DFT-r2SCAN gives monoclinic Ba3RhZn3 (space group C2/m) a density of 5.56 g/cm³, an energy above competing phases of 41 meV/atom, a cohesive energy of 2.54 eV/atom and a states at Fermi level of 0.56 per eV per atom.
DFT-r2SCAN gives orthorhombic Sr3MnRuO7 (space group Cmcm) a density of 5.72 g/cm³, an energy above competing phases of 13 meV/atom, a cohesive energy of 5.36 eV/atom and a states at Fermi level of 0.12 per eV per atom.
DFT-r2SCAN predicts that monoclinic Sr23CuNb4O32 (space group Cm) has a density of 4.75 g/cm³, an energy above competing phases of 67 meV/atom and a cohesive energy of 5.63 eV/atom.
DFT-r2SCAN gives hexagonal URhGa (space group P-62m) a density of 12.11 g/cm³, an energy above competing phases of -68 meV/atom, a cohesive energy of 5.27 eV/atom and a states at Fermi level of 0.78 per eV per atom.
r2SCAN+rVV10 predicts that monoclinic CsTeSe3 (space group P21/c) has a density of 4.92 g/cm³, an energy above competing phases of -19 meV/atom and a cohesive energy of 2.85 eV/atom.
r2SCAN+rVV10 gives monoclinic ZnC4H2O4·2H2O (space group P21/c) a density of 2.42 g/cm³, an energy above competing phases of 121 meV/atom and a cohesive energy of 4.66 eV/atom.
r2SCAN+rVV10 predicts that monoclinic BaEuN2 (space group C2/m) has a density of 6.15 g/cm³, an energy above competing phases of 64 meV/atom, a cohesive energy of 4.44 eV/atom and a states at Fermi level of 0.74 per eV per atom.
DFT-r2SCAN predicts that tetragonal AuAlS2 (space group I-42d) has a density of 5.74 g/cm³, an energy above competing phases of 146 meV/atom and a cohesive energy of 3.94 eV/atom.
DFT-r2SCAN predicts that rhombohedral Ba2CdB6O12 (space group R-3) has a density of 4.18 g/cm³, an energy above competing phases of -7 meV/atom and a cohesive energy of 6.34 eV/atom.
DFT-r2SCAN gives monoclinic Cu5Sn2Te7 (space group C2) a density of 6.13 g/cm³, an energy above competing phases of -20 meV/atom, a cohesive energy of 3.17 eV/atom and a states at Fermi level of 0.29 per eV per atom.
DFT-r2SCAN predicts that hexagonal CaNi3Ga2 (space group P6/mmm) has a density of 6.64 g/cm³, an energy above competing phases of 11 meV/atom, a cohesive energy of 4.06 eV/atom and a states at Fermi level of 0.35 per eV per atom.
r2SCAN+rVV10 predicts that monoclinic MnTa2Te6 (space group C2/m) has a density of 8.17 g/cm³, an energy above competing phases of 20 meV/atom, a cohesive energy of 4.31 eV/atom and a states at Fermi level of 0.41 per eV per atom.
r2SCAN+rVV10 gives In4AsP3 (space group Amm2) a density of 4.98 g/cm³, an energy above competing phases of 4 meV/atom and a cohesive energy of 3.39 eV/atom.
r2SCAN+U gives BaV2O6 (space group C222) a density of 3.92 g/cm³ and an energy above competing phases of -11 meV/atom.
DFT-r2SCAN predicts that rhombohedral KLaSe2 (space group R-3m) has a density of 4.30 g/cm³, an energy above competing phases of -124 meV/atom and a cohesive energy of 4.57 eV/atom.
DFT-r2SCAN predicts that cubic CaRh4Bi12 (space group Im-3) has a density of 10.54 g/cm³, an energy above competing phases of 17 meV/atom, a cohesive energy of 3.27 eV/atom and a states at Fermi level of 0.41 per eV per atom.